[r2SCAN + spin-orbit coupling] Cs3Rb3Zn2O5 (Cm): valence spin splitting = 0.00 meV, conduction spin splitting = 0.00 meV
[r²SCAN] CoMgMn (P4mm): mean Bader basin volume (Mg) = 9.1 Å³, mean Bader basin volume (Mn) = 16.6 Å³, mean Bader basin volume (Co) = 18.2 Å³
[r²SCAN] Ba2BiO6V (Cmc21): hole mass (along c) = 1.9 m_e, hole mass (along b) = 22 m_e, hole mass (along a) = 33 m_e
[r²SCAN] La3MgZn2 (P4/mmm): colour CIELAB (L*) = 82, colour CIELAB (a*) = 0.00, colour CIELAB (b*) = -1, colour CIELAB (C*) = 1
[r2SCAN+U] orthorhombic sodium manganese dioxide: magnetic moment = 0.00 μB/atom
[r2SCAN+rVV10] BiHgIn2 (Fm-3m): volume = 27.7 Å³/atom
[r²SCAN] Co3Ga8Sc3 (Immm): volume = 15.6 Å³/atom
[HSE06] Cl8LaPb2Rb (Pmmm): calculated least direct gap = 4.37 eV, calculated band gap with spin-orbit coupling = 3.90 eV, calculated least direct gap with spin-orbit coupling = 3.90 eV
[HSE06] ordered Cd0.5Zn0.5S (Pna21): calculated band gap = 2.69 eV
[r²SCAN] EuIr2P2 (P3221): mean Bader basin volume (Eu) = 18.8 Å³, mean Bader basin volume (Ir) = 20.5 Å³, mean Bader basin volume (P) = 15.7 Å³
[r²SCAN] IrNiRhZr (Pmmm): unscreened plasma energy of free electrons = 5.13 eV, least unscreened plasma energy over polarisations = 4.65 eV, lowest plasmon = 9.39 eV, sunlight absorbed by an opaque piece = 40 %, daylight through a 10 nm film = 14 %, width of hyperbolic range = 0.00 eV
[r²SCAN] Pt3Rb2S6Zr (Fmmm): mean Bader charge (Rb) = 0.86 e, mean Bader charge (Pt) = 0.16 e, mean Bader charge (Zr) = 2.13 e, mean Bader charge (S) = -0.72 e
[r2SCAN+U shifted to the HSE06 gap] cubic manganese hexafluorozirconate (Fm-3m): refractive index at long wavelengths = 1.43, electronic permittivity = 2.04, refractive index at 589 nm = 1.44, Abbe number = 65, onset of direct absorption at 1 per μm = 7.12 eV, calculated onset above band gap = 1.22 eV
[r²SCAN] Fe4PdTi5 (P4/mmm): mean Bader basin volume (Ti) = 10.2 Å³, mean Bader basin volume (Fe) = 16.8 Å³, mean Bader basin volume (Pd) = 20.4 Å³
[r²SCAN] Au2CuHf2ScZn3 (Amm2): shear modulus = 39.2 GPa, Young's modulus = 107 GPa, Poisson ratio = 0.36, density = 11.3 g/cm³, hydrostatic bulk modulus = 127 GPa, universal anisotropy index = 7.4
[r2SCAN+rVV10] RbNdSe4 (P4/nbm): hole mass (in the ab plane) = 0.31 m_e